Calculated properties

In the lab, Sb2S3 (antimonite, Pnma) shows a band gap of 1.7 eV. Calculations on rhombohedral Sb2S3 (R-3m) with GW (G0W0@PBE) yield a calculated energy band gap of 0.4 eV.

Calculations on LiGaAsCl (I212121) (at 1.5 GPa) with DFT (PBE) (remark: doubtful) yield an ε_∞ (isotropic average) of 6.411.